compound, space group, method, remark, formation energy [eV per atom], experiment
BaY2Zr, "P-6m2, #187", PET-MAD-S 1.6 (machine-learned potential), -, 0.2, -
CdGeMgO6Pb, "R3, #146", DFT-PBEsol, -, -1.6, -
sphalerite zinc(II) selenide, -, DFT (LDA), doubtful: it includes the strain energy of another functional's geometry, -0.7, formation enthalpy -163 kJ/mol (298 K)
MgPbSSe, R3m, DFT-PBEsol, doubtful: it includes the strain energy of another functional's geometry, -0.9, -
BiInPt6, "P4/mmm, #123", DFT-PBE, -, -0.2, -
1:2 ordered perovskite barium magnesium niobium oxide, -, DFT (r2SCAN), -, -3.2, -
ordered ScGa0.5Al0.5Se3, "Cm, #8", DFT (r2SCAN), -, -1.3, -
PtSn2, "I4/mmm, #139", PBE+D3(BJ), -, -0.3, -